PbGe2C3 [P3m1], lattice fixed to that of PbSi2C3
functional: DFT-PBE
calculated smallest direct gap: 1.680 eV

ordered Ba0.5Sr0.5ZrO3 [Fm-3m], (111)-plane biaxial strain: +0.8%
functional: HSE06@PBE
calculated smallest direct gap: 5.031 eV

zinc blende AlP, (110)-plane biaxial strain: -1.2%
functional: DFT (LDA)
calculated smallest direct gap: 2.912 eV
experimental value: unstrained AlP (zincblende, F-43m): smallest direct gap 3.58 eV (300 K)

ordered GaTe0.25Se0.75 [P3m1], ε_[0001] = +1%, uniaxial
functional: HSE06@PBE
calculated smallest direct gap: 1.182 eV